Q: What does RPBE//r2SCAN+rVV10 give for the reaction Ni* + 2 Cl* + CO(g) → Ni vacancy + NiCl2(CO)(g) at a top Ni atom (originally bonded to 5 Cl) on NiCl2(10-14) (1.44 nm² cell) (remark: not checked against measurements; another spin state is close in energy)?
A: The overall reaction energy per atom removed is 0.74 eV.

Q: What does rev-vdW-DF2//r2SCAN+rVV10 give for the reaction La* + 3 F* + 2 SiCl4(g) → La vacancy + LaFCl2(g) + 2 SiFCl3(g) at a top La atom (originally bonded to 9 F) on LaF3(0001) (1.33 nm² cell) (remark: r2SCAN+rVV10 missed its lab check on which materials etch)?
A: The overall reaction energy per atom removed is 4.55 eV.